DFT results

TASK on r²SCAN geometries gives Br-doped wurtzite CdS (P6₃mc) with Br on 2.78% of the S sites (5.5×10²⁰ cm⁻³) (periodic array of neutral dopants, at the undoped r2SCAN+rVV10 lattice, no spin-orbit coupling) (remark: the same calculation in HSE06 missed its lab check) a theoretical band gap change of the undoped host at the same electron concentration in a jellium background of -0.049 eV, an optical gap widening in a charged cell of the undoped host with as many extra electrons and a uniform positive background of 0.926 eV, an electron effective mass from the plasma frequency (undoped host in jellium, same n) of 0.394 mₑ and an unscreened free-carrier plasma energy of the undoped crystal with as many electrons and a uniform neutralising background of 1.39 eV. LAK on r²SCAN geometries predicts that InSb (F-43m) with Zn replacing 1.56% of the In atoms (2.3×10²⁰ cm⁻³) (periodic array of neutral dopants, at the undoped r2SCAN+rVV10 lattice, no spin-orbit coupling) (remark: the same calculation in HSE06 missed its lab check) has a theoretical bandgap shift of the undoped host with the same number of holes and a uniform compensating background of -0.001 eV, an increase in the absorption threshold energy on adding the same number of holes to the undoped host in jellium of 0.268 eV, an optical mass of the pristine host at the same hole density with compensating jellium of 0.371 mₑ and a bare plasma frequency ωp of the pristine host at equal hole density in a uniform neutralising background of 0.915 eV. TASK on r²SCAN geometries gives GaP (F-43m) with Ge replacing 1.56% of the P atoms (3.9×10²⁰ cm⁻³) (periodic array of neutral dopants, at the undoped r2SCAN lattice, no spin-orbit coupling) (remark: the same calculation in HSE06 missed its lab check) a theoretical bandgap shift of the undoped host with the same number of holes and a uniform compensating background of 0.012 eV, an optical mass of the pristine host at the same hole density with compensating jellium of 0.424 mₑ and a bare plasma frequency ωp of the pristine host at equal hole density in a uniform neutralising background of 1.12 eV. TASK on r²SCAN geometries gives As-substituted InGaZnO4 (R3m, 11.1% of the Zn sublattice, 1.4×10²¹ cm⁻³) (crystal with Ga and Zn in separate layers, periodic array of neutral dopants, at the undoped r2SCAN lattice, site symmetry 1, no spin-orbit coupling) (remark: the same calculation in HSE06 missed its lab check; another form is close in energy, and other methods may prefer it) a theoretical band gap change of the undoped host at the same electron concentration in a jellium background of -0.034 eV, an optical gap widening in a charged cell of the undoped host with as many extra electrons and a uniform positive background of 1.244 eV, an electron effective mass from the plasma frequency (undoped host in jellium, same n) of 0.473 mₑ and an unscreened free-carrier plasma energy of the undoped crystal with as many electrons and a uniform neutralising background of 1.99 eV.